First-principles data

formula; symmetry; theory; V/N [Å³ per atom]
CoPSe₃; R-3; rev-vdW-DF2; 19.8